clean Cu(111) surface, reaction Ru(tmm)(CO)3 → Ru(CO)3* + tmm* (Ru(tmm)(CO)3 = tricarbonyl(trimethylenemethane)ruthenium) at a full inhibitor layer of 2,2,6,6-tetramethyl-3,5-heptanedione (enol) (bound by Hthd → C11H19O2* + ½ H2; 1.3 per nm²), A = 1.48 nm² per cell
functional: r²SCAN+rVV10
remark: not checked against measurements; the inhibitors move aside, over an unknown barrier
reaction energy from the separated reactants to the adsorbed products: -1.38 eV

SiH2OCH(CH2N(CH3)2)(CH3) adsorbed on the Si-terminated (111) surface of NiSi2
functional: optB88-vdW//rev-vdW-DF2
remark: the same calculation in rev-vdW-DF2 missed its lab check
formation energy with gas-phase CH4, NH3, H2O, SiH4 and H2 molecules as reference: 2.16 eV

CCCO* → C2* + CO* on Rh(211)
functional: RPBE//rev-vdW-DF2
E_a from the adsorbed reactant: 0.52 eV

Zr-doped rutile TiO2 (5 Zr replacing Ti in 8 formula units), one fully relaxed SQS cell, Imm2, axes of the ideal rutile cell, a ≤ b
functional: LDA
remark: not checked against measurements
lattice parameter along the a axis: 4.729 angstrom
unit-cell dimension b: 4.729 angstrom
lattice parameter c: 3.111 angstrom
volume per f.u.: 34.79 Å³
largest departure of a unit-cell angle from 90°: 0.4 deg

gaseous TiF4, 10 Pa in a N2 background of 100 Pa
functional: r²SCAN-D4//PBE0-D3(BJ)
remark: not checked against measurements
log10 of the equilibrium share of formula units existing as monomer at 100 °C: 0.0
log10 of the equilibrium share of formula units existing as monomer at 200 °C: 0.0
log10 of the equilibrium share of formula units existing as monomer at 300 °C: 0.0
log10 of the equilibrium share of formula units existing as monomer at 400 °C: 0.0

monoclinic hafnium(IV) oxide, gold substituting for hafnium (Au_Hf), charge -2, spin 1/2, about C1 symmetry, nucleus: Au with 4 O at 2.06 to 2.23 Å, part of the defect and with the most spin
functional: r²SCAN on HSE06 geometries
remark: transition-metal guests' couplings missed their lab check; the orbital term is left out, and may be large
isotropic hyperfine parameter a for ¹⁹⁷Au: -191 MHz
¹⁹⁷Au hyperfine anisotropy parameter (A_∥ − a_iso)/2: -24.2 MHz

titanium disilicide (space group Cmcm), isolated 0.9 nm thick (010) slab, 6 atomic layers thick, Si surface and Ti subsurface layers on each side, 1.99 Å apart before relaxation
functional: PBEsol on rescaled r²SCAN geometries
Fermi-level DOS per atom: 0.693 states/(eV atom)

amorphous Si3N4 with 4.3 F and 4.3 NH per nm², butanethiol adsorbed, 1.16 nm² cell
functional: ωB97M-V//r²SCAN+rVV10
remark: not checked against measurements; one patch of a glass that a learned potential made; the slab has a lower form
molecular adsorption energy (negative if bound): -0.78 eV

AlMe2(OiPr) adsorbed on Si(111), with one H on each top Si atom, coverage 0.87 per nm², intact
functional: rev-vdW-DF2//r²SCAN+rVV10
remark: not checked against measurements; counts from the monomer, though the vapour can be largely dimers
E_ads (negative for stable adsorption): -0.48 eV

reaction Ni(acac)2* → Ni(CH3C(O)CC(CH3)O)(acac)* + H* on Al/Ni-terminated NiAl(110) precovered with 21.9 Ni per nm², 1.64 nm² cell, acac: acetylacetonate
functional: harmonic transition-state theory on r²SCAN+rVV10//rev-vdW-DF2
remark: the same calculation in rev-vdW-DF2 missed its lab check on clean surfaces' barriers; may include the slab's own magnetism; the program warned about an electronic state; the surface itself rearranges; may be too fast, as any rise to the separated fragments isn't counted
lg(k_fwd/s⁻¹) at 200 °C: 3.7
lg(k_fwd/s⁻¹) at 300 °C: 5.3
lg(k_fwd/s⁻¹) at 400 °C: 6.4

α-tellurium(IV) oxide, tin substituting for tellurium (Sn_Te)
functional: DD-RSH-CAM
remark: the host's gap may be too wide
E(0/2-) - E_VBM: 2.71 eV
E_CBM - E(0/2-): 2.22 eV

gaseous CoCl⁻, quartet, anion of: cobalt monochloride
functional: PBE0-D3(BJ)//ωB97X-D3(BJ)
remark: the doublet is spin-contaminated, so the true gap may differ much
electronic energy of the S = 1/2 state relative to the S = 3/2 state: 0.44 eV